Calculated properties

According to r2SCAN+rVV10, a C atom (bonded to 3 H and Ga; one of 3 alike) of intact adsorbed GaMe3 on dimerized Si(100) (2×1) fully covered by OH/H pairs, one per dimer, with the OH groups in line along one side of the row (coverage 0.85 per nm²) has a distance from C to its nearest bonded H neighbour of 1.09 angstrom, a longest C-H bond distance of 1.10 angstrom, a bonded C–Ga distance of 1.98 angstrom and a height z (z = 0 at the top heavy atom of the adsorbate-free surface) of 1.1 angstrom.
At the r2SCAN+rVV10 level, a C atom (in C12H33HfN4; bonded to 2 H, N and C; C-N 1.46 Å, C-C 1.53 Å; one of 3 alike) of reacted Hf(NEtMe)4 (turned into C12H33HfN4 (with H from the slab, on O)) on amorphous SiO2 with 4.1 OH groups/nm² (coverage 0.69 per nm²) (remark: one small patch, and a learned potential made the glass; the surface is metastable, as it has a lower form; other products may be lower) shows a distance from C to its nearest bonded H neighbour of 1.09 angstrom, a longest C-H bond distance of 1.10 angstrom and a height z (z = 0 at the top heavy atom of the adsorbate-free surface) of 3.0 angstrom.
At the r2SCAN+rVV10 level, a C atom (in C10H24MoN3; bonded to 3 H and C; one of 6 alike) of reacted Mo(NtBu)2(NMe2)2 (split into C10H24MoN3 (on Mo) and C2H6N (on Mo)) on uncovered (110) face of molybdenum (coverage 0.65 per nm²) (remark: other products may be lower) shows a distance from C to its nearest bonded H neighbour of 1.09 angstrom, a longest C-H bond distance of 1.11 angstrom, a C-C bond distance of 1.53 angstrom and a height z (z = 0 at the top heavy atom of the adsorbate-free surface) of 3.0 angstrom.
At the r2SCAN+rVV10 level, a C atom (in C5H7O2; bonded to 3 H and C; one of 2 alike) of reacted acetylacetone (enol) (split into C5H7O2 (on Hf) and H (on O)) on hydroxylated monoclinic HfO2(-111) surface (2.3 terminal OH/nm², 2.3 bridging OH/nm²) (coverage 0.76 per nm²) (remark: other products may be lower) shows a distance from C to its nearest bonded H neighbour of 1.09 angstrom, a longest C-H bond distance of 1.10 angstrom, a C-C bond distance of 1.50 angstrom and a height z (z = 0 at the top heavy atom of the adsorbate-free surface) of 2.2 angstrom.